Calculated properties

GGA-PBEsol run on aluminum niobate [I-4m2] (remark: doubtful) finished: electron effective mass m* = 0.53 m_e